First-principles data

crystal & case & method & remark & result \\
\hline
added Ru atom in a-Ti37Al27C36 & optimized from starting points in the largest free-volume pockets, avg. over sites & r2SCAN meta-GGA & this method missed its lab check; a learned potential made the glass; the glass settled further at some sites; single hops understate the barrier to diffusion & barrier of the easiest single hop 1.00 eV; solution energy at the easiest hop's saddle (against bulk Ru) 0.00 eV \\
bare Cu(111) & reaction [C4H9S]* + Hf(NMe2)4 → NMe2* + [C4H9S]Hf(NMe2)3 (Hf(NMe2)4 = tetrakis(dimethylamido)hafnium) at a full inhibitor layer of butanethiol (bound by BuSH → C4H9S* + ½ H2; 6.1 per nm²), 1.48 nm² cell, gas at 10 Pa & transition-state theory on optB88-vdW//r2SCAN+rVV10 & not checked against measurements; a surface atom is drawn up, over an unknown barrier; an inhibitor lifts off the surface, over an unknown barrier; from a constrained structure, not a true saddle; includes a rearrangement of the surface; the final products' energy is unknown; the top may be a constrained point on the way into the layer; with estimated vibrations & log10 of the net rate per site in s⁻¹, ignoring competing reactions (150 °C) -30.6; log10 of the net rate per site in s⁻¹, ignoring competing reactions (250 °C) -25.8; log10 of the net rate per site in s⁻¹, ignoring competing reactions (350 °C) -22.5 \\
hydroxylated monoclinic HfO2(-111), with 2.3 terminal OH and 2.3 bridging OH per nm², after replacing 1.5 OH per nm² by Br & 1.31 nm² cell & r2SCAN+rVV10 & - & shift of the vacuum level from the unmodified surface (against the potential deep in the slab) 0.22 eV \\
wurtzite Al0.83Sc0.17N containing 16.7 at.% gallium relative to total cations & no applied stress, one quasirandom Al32Sc8Ga8N48 supercell, single-domain homogeneous reversal by way of the h-BN-type structure & r2SCAN meta-GGA & not checked against measurements & switching barrier 214.8 meV per formula unit; energy of the reversed state relative to the start, with the dopants left in place 2.3 meV per formula unit \\